When In substituting for Zn (site 1 of 2) in ZnTe (Pmmn) (1 in 12) is calculated with DD-r2SCANH (remark: doubtful), the total spin magnetic moment of the cell is 0.000 μ_B and the largest single-site spin moment (m_max) is 0.000 μ_B. We ran DFT (PBEsol) on Ir substituting for Co in ScHfRuCo (F-43m) (1 in 8) (remark: doubtful) and found that its total spin magnetic moment of the cell is 0.869 μ_B. When the (1 0 0) surface of vanadium tungsten nitride VW3N4 (Imm2, no. 44) (4.2-Å-thick slab) is calculated with r2SCAN meta-GGA, the mean NN distance is 2.053 angstrom, the separation of the film's two opposite outermost atomic planes is 2.673 angstrom and the min. internuclear distance is 2.032 angstrom. We ran DFT (PBEsol) on the (10-10) surface of β-Cr2N (4.1-Å-thick slab) and found that its surface energy is 2.97 J m-2. We ran HSE06 hybrid DFT on the (1 0 1) surface of Ti-Rh-Pd compound Ti3Rh2Pd (P4/mmm, no. 123) (11.2-Å-thick slab) (remark: doubtful: it includes the strain energy of another functional's geometry) and found that its surface energy is 1.85 J m-2. We ran r2SCAN meta-GGA on the cesium uranium iodide Cs2UI6 (Fm-3m, no. 225) and found that its magnetic moment per atom is 0.22 μB/atom. We ran HISS on the titanium zinc antimonide Ti8ZnSb2 (C2/m, no. 12) and found that its calculated bandgap energy is 0.00 eV. We ran r2SCAN meta-GGA on the Ni-Al compound NiAl3 (Pmmm, no. 47) and found that its unit cell dimension a is 2.783 angstrom, its unit-cell parameter b is 3.627 angstrom and its length of lattice vector c is 5.446 angstrom. We ran HSE06 hybrid DFT on a (001)-oriented slab of Nb-W compound Nb2W (~10 Å thick, outermost Nb replaced by Mo) and found that its calculated bandgap energy is 0.00 eV. When a neutral Cl vacancy in TlCdSbCl6 (P312) (27-atom cell) is calculated with r2SCAN meta-GGA, the calculated energy gap between occupied and unoccupied states is 1.393 eV. We ran r2SCAN+SOC on the (001) surface of Ti5Mo (P-1) (6.6 Å film) and found that its near-Fermi-level density of states (DOS, window half-width ≈ 0.2 eV) is 1.800 states/eV per atom. When CaYAsS (R3m, no. 160) is calculated with HSE06 hybrid DFT, the elastic stiffness constant C33 is 112.8 GPa, the elastic stiffness constant C44 is 49.49 GPa, the ν (Hill average) is 0.216, the longitudinal wave speed c_L in a polycrystal is 5.583 km s⁻¹, the transverse acoustic velocity v_T in polycrystalline form is 3.359 km s⁻¹ and the Debye temperature from elastic constants is 382.2 K. We ran r2SCAN meta-GGA on the barium strontium rhodium oxide BaSrRhO3 (C2/m, no. 12) and found that its V/N is 16.1 A^3/atom. We ran DFT (PBEsol) on a Cd_Al center (next to 2 Co, 2 Ni and 4 Pt) in Co-Pt-Ni-Al compound CoPt3Ni2Al6 (C2/m, no. 12) (substitution level 1/12) (remark: not the ground state) and found that its substitution energy is 1.50 eV. When the Pd-Cu compound Pd8Cu (I4/mmm, no. 139) is calculated with HSE06 hybrid DFT (remark: doubtful: it includes the strain energy of another functional's geometry), the ΔE_f is -0.06 eV/atom. When Se substituting for Ga (3-fold site) in FeGa3 (P42/mnm) (1 in 24) is calculated with N12, the total spin magnetic moment of the cell is 1 μ_B and the largest single-site spin moment (m_max) is 0.304 μ_B.